First-principles data

Nb5MoC3B3 (space group P3m1), at 7.5 GPa by r2SCAN meta-GGA (remark: doubtful) => minimum first-shell distance around B 2.057 Å
CoFe3B4 (space group Pm) by GGA-PBE => minimum first-shell distance around B 1.797 Å, maximum first-shell bond length around boron 1.805 Å